r2SCAN predicts that orthorhombic AlAu4Ag (Cmmm) has a theoretical electronic band gap of 0.00 eV.
GW (G₀W₀@r2SCAN) gives trigonal WAl2Sr3O9 (P-3m1) a theoretical electronic band gap of 4.32 eV.
HSE06 gives rhombohedral NiFeZr2Sb2 (R3m) a theoretical electronic band gap of 1.35 eV.
HSE06 predicts that MgSn2As2 (R-3m) has a theoretical electronic band gap of 0.00 eV.
HSE06 predicts that monoclinic NaBr·2H2O (P2_1/c) has a theoretical electronic band gap of 5.74 eV.
HSE06 gives monoclinic NaTaAs2O8 (C2/m) a theoretical electronic band gap of 3.99 eV.
HSE06 gives cubic USrF6 (Fm-3m) a theoretical electronic band gap of 3.62 eV.
HSE06 predicts that orthorhombic Rb4OF2 (Pbam) has a theoretical electronic band gap of 2.96 eV.
HSE06 predicts that NbSBr3 (C2/c) has a theoretical electronic band gap of 1.82 eV.
HSE06 predicts that monoclinic BiTl3I4Br2 (C2) has a theoretical electronic band gap of 2.66 eV.
HSE06 predicts that monoclinic RuLi5O6 (C2/m) has a theoretical electronic band gap of 0.88 eV.
r2SCAN gives orthorhombic SnPdY (Pnma) a theoretical electronic band gap of 0.00 eV.
HSE06 gives CsLi2P (R-3m) a theoretical electronic band gap of 1.32 eV.
HSE06 gives Rb3Tl3PbCl8 (R-3m) a theoretical electronic band gap of 4.48 eV.
HSE06 predicts that orthorhombic Ca5P4 (Cmce) has a theoretical electronic band gap of 1.29 eV.
r2SCAN predicts that V3GeC (Cmcm) has a theoretical electronic band gap of 0.00 eV.